Mg2AgInSe4 (space group Cm) / SG4 / E_f: -0.72 eV per atom
SnTe (space group Pnma), -3% biaxial strain in the (100) plane, other dimensions held / hybrid DFT (HSE06) / D(E) averaged from about 0.2 eV below to about 0.2 eV above E_F: 0.040 states/eV per atom
BaGaPtSr (space group #160) / SCAN / E_f: -0.81 eV per atom
CCr (space group #225) / hybrid DFT (HSE06) / cell volume per atom: 8.9 Å³ per atom
Hf2ZrAl6 (space group P6/mmm) / PBEsol+SOC / D(E) averaged from about 0.2 eV below to about 0.2 eV above E_F: 0.468 states/eV per atom
Mg2Zn2Se3Te (space group Pm) / PET-OMAD-S (machine-learned potential) / minimum optical phonon frequency ω_min at the Γ point (imaginary modes negative): 43.51 cm^-1
O3Sn2 (space group #14) / hybrid DFT (HSE06) / calculated lowest direct band-gap energy E_dir: 2.303 eV
TaRu5Si4 (space group P4/mmm) / r2SCAN+rVV10 / D(E) averaged from about 0.2 eV below to about 0.2 eV above E_F: 0.346 states/eV per atom